First-principles data

HISS predicts that an O vacancy with added N near the interface of amorphous Al2O3 on bixbyite In2O3(001) (5.2 Å into the amorphous Al2O3 from interface 1) (remark: one site in one model; the defect moves or rebonds away from this site; includes a wider rearrangement of the stack; not checked against measurements) has an energy gain on capture of a free N atom (positive if bound) without change of the charge state +1 of 4.38 eV.
DFT-r2SCAN gives O vacancy with added N near the amorphous HfO$_2$/amorphous InGaZn$_4$O$_7$ interface (depth in a-InGaZn$_4$O$_7$ = 6.7 Å, relative to interface 1) (remark: one site in one model; includes a wider rearrangement of the stack; not checked against measurements) an energy gain on capture of a free N atom (positive if bound) without change of the charge state +1 of 4.00 eV.
HISS gives an O vacancy with added N near the interface of amorphous SiO2 on amorphous InGaZnO4 (1.2 Å into the amorphous InGaZnO4 from interface 2) (remark: one site in one model; an unsure charge correction; not checked against measurements) an energy gain on capture of a free N atom (positive if bound) without change of the charge state -1 of 6.03 eV.
DFT-HSE06 predicts that O vacancy with added N near the amorphous Al$_2$O$_3$/amorphous InGaZn$_4$O$_7$ interface (depth in a-Al$_2$O$_3$ = 0.2 Å, relative to interface 1) (remark: one site in one model; not checked against measurements) has an energy gain on capture of a free N atom (positive if bound) without change of the charge state 0 of 4.79 eV.
DFT-r2SCAN gives O vacancy with added N near the amorphous Al$_2$O$_3$/amorphous InGaZnO$_4$ interface (depth in a-InGaZnO$_4$ = 0.2 Å, relative to interface 1) (remark: one site in one model; a lower structure may be missing; includes a wider rearrangement of the stack; not checked against measurements) an energy gain on capture of a free N atom (positive if bound) without change of the charge state +2 of 2.93 eV, a binding energy of N relative to a free N atom (positive if bound), Fermi level at the VBM of amorphous InGaZnO$_4$ of 4.77 eV and a binding energy of N relative to a free N atom (positive if bound), Fermi level at midgap of amorphous InGaZnO$_4$ of 3.26 eV.